Co (Fm-3m), (111) surface, 8.0 Å film by DFT (r2SCAN) => surface formation energy 2.41 J m-2 [experiment: Co (Fm-3m): mean surface energy 2.282 J/m² (high temperature, near melting point)]
Ca2Cu4ZnSi3 (#115), neutral Zn-on-Cu antisite defect (Zn(Cu)) (site 2 of 3), 30-atom cell by N12 => DOS within ~0.4 eV of EF 0.387 states/eV per atom
SrHfP2(11-20) slab (#160), 5.7 Å film by DFT (PBEsol) (remark: doubtful: the gap is so narrow that the bands may be crossed or inverted) => theoretical VBM–CBM gap 0.12 eV
TiVO4 (#11) by LDA+U => largest on-site spin moment 1.001 μB
Pd2Ni (I4/mmm), (100) surface, 4.1 Å film by optB88-vdW (remark: doubtful: it includes the strain energy of another functional's geometry) => surface formation energy 2.03 J m-2
NaPbIrH6(110) slab (#216), 7.8 Å film by DFT (PBEsol) => E_vac − E_CBM 2.87 eV
Na4GaI5(100) slab (#12), 13.1 Å film by N12 (remark: doubtful: it includes the strain energy of another functional's geometry) => surface formation energy 0.21 J m-2
ScCrS3 (#148), neutral Sc-on-Cr antisite defect (Sc(Cr)), 30-atom cell by DFT (PBEsol) => cell spin magnetic moment 15 μB, largest on-site spin moment 2.659 μB
SnGe2 (#12) by DFT (PBEsol) => DOS within ~0.4 eV of EF 0.094 states/eV per atom
La2AgGa10 (#12) by hybrid DFT (HSE06) => DOS within ~0.4 eV of EF 0.238 states/eV per atom
Ba5Ga (P4/mmm), (110) surface, 8.8 Å film by DFT (PBEsol) => surface formation energy 0.39 J m-2
TiVInC (#164), Zn at the In position (Zn(In)), 1 in 8 by DFT-LDA => DOS within ~0.4 eV of EF 0.524 states/eV per atom